Calculated properties

SiC (space group F-43m), V on Si's site at the C core of the Lomer edge dislocation, Burgers vector 1/2⟨110⟩, line along ⟨110⟩, glide plane (001), core structure: 5/7 ring, one defect per 12.3 Å of line by dielectric-dependent r2SCAN hybrid on r2SCAN geometries (remark: the same calculation in r2SCAN missed its lab check in Si; may be much too strong, as the cell's other dislocations add to the shear; the crystal between the cell's cores is strongly sheared) => binding energy to the dislocation (positive if they attract, Fermi level at mid-gap, charge 0 at the core and +1 in the bulk) 1.03 eV